Computed values

- cubic GaP, O_P defect: HSE06 spin magnetic moment in the +1 charge state 0 μ_B, spin magnetic moment in the 0 charge state 1 μ_B, spin magnetic moment in the -1 charge state 0 μ_B
- zinc-blende GaAs (F-43m), Ga on As's site next to In on Ga's site: HSE06 (remark: another spin is within 0.1 eV) spin magnetic moment in the +1 charge state 1 μ_B, spin magnetic moment in the 0 charge state 0 μ_B
- alpha-Al2O3, Cu_i-C_O: HSE06 (remark: C_O–Cu_i(+8) may not be converged; a level of C_O–Cu_i may be missing) spin magnetic moment in the +8 charge state 1 μ_B
- wurtzite GaN (P63mc), Fe on Ga's site next to P on N's site: HSE06 spin magnetic moment in the +1 charge state 4 μ_B, spin magnetic moment in the 0 charge state 5 μ_B, spin magnetic moment in the -1 charge state 4 μ_B